Within r2SCAN shifted to the HSE06 gap, NbVCo2Ge2 (Pm) is found to have a n(589 nm) nearly ⊥ ab of 5.93, a principal refractive index at 589 nm (6° from a) of 6.05 and a refractive index for 589 nm light polarised parallel to the b-axis of 6.07. Ta2MnCo (Fm-3m) was studied in r2SCAN + SOC, where its Ta orbital moment for magnetization along the a axis equals -0.016 Bohr magnetons, its Mn orbital moment for magnetization along the a axis equals -0.012 Bohr magnetons and its Co orbital moment for magnetization along the a axis equals 0.092 Bohr magnetons. Within r2SCAN+rVV10 shifted to the HSE06 gap, K2NaPaSe4 (P2/m) is found to have a theoretical offset of the absorption onset above the band gap of 0.25 eV, a direct absorption onset at α = 10 μm⁻¹ of 2.81 eV, an optical absorption coefficient for vertical transitions at a wavelength of 589 nm of 0.00 per μm and an ideal solar conversion efficiency of a 0.5 micron thick PV cell without phonon-assisted absorption of 10.2 %. SrCu2Zn2 (I4/mmm) was studied in r²SCAN, where its enthalpy of formation equals -0.1 eV/atom. Within HSE06, SrCoF6 (C2/m) is found to have a largest sphere-integrated Co moment magnitude of 0.92 Bohr magnetons. Within r²SCAN, Nb3Si (I-4) is found to have a Nb-4d N(EF) per eV per Nb atom of 0.78 and a Si-3p N(EF) per eV per Si atom of 0.12. LaPd2Al8 (C2/m) was studied in r²SCAN, where its La-5d N(EF) per eV per La atom equals 0.26, its La-4f N(EF) per eV per La atom equals 0.091, its Pd-4d N(EF) per eV per Pd atom equals 0.068 and its Al-3p N(EF) per eV per Al atom equals 0.14. Within r²SCAN, Sr2Zn3Al2 (C2/m) is found to have a first-neighbor distance r(Zn–Zn) of 2.63 angstrom, a NN Zn–Al separation of 2.65 angstrom and a NN Sr–Zn separation of 3.19 angstrom.